Computed values

NiSi2 in Fm-3m, dissolved Ru, rich limits set by the pure elements or spontaneous vacancies, ignoring other compounds; PBEsol on r2SCAN geometries (remark: the same calculation in r2SCAN missed its lab check; this route is in doubt); equilibrium E_a for Ni-vacancy-assisted diffusion from the ground-state site, Ni-rich: 6.59 eV; equilibrium activation energy for diffusion by the Ni vacancy mechanism, relative to its most stable site (Si-rich limit): 5.03 eV
trigonal Ni2Al3 in P-3m1, dissolved In, rich limits from the elemental reference phases or the onset of spontaneous vacancy formation, neglecting secondary compound phases; RPBE on r2SCAN geometries (remark: the same calculation in r2SCAN missed its lab check; this route is in doubt); equilibrium E_a for Ni-vacancy-assisted diffusion from the ground-state site, Ni-rich: 6.15 eV; equilibrium activation energy for diffusion by the Al vacancy mechanism, relative to its most stable site (Ni-rich limit): 2.41 eV; equilibrium activation energy for diffusion by the Ni vacancy mechanism, relative to its most stable site (Al-rich limit): 2.18 eV; equilibrium E_a for Al-vacancy-assisted diffusion from the ground-state site, Al-rich: 3.40 eV
cubic Ni3Si in Pm-3m, dissolved Al, rich limits from the elemental reference phases or the onset of spontaneous vacancy formation, neglecting secondary compound phases; RPBE on r2SCAN geometries (remark: the same calculation in r2SCAN missed its lab check; this route is in doubt); equilibrium E_a for Ni-vacancy-assisted diffusion from the ground-state site, Ni-rich: 3.48 eV; equilibrium activation energy for diffusion by the Ni vacancy mechanism, relative to its most stable site (Si-rich limit): 1.65 eV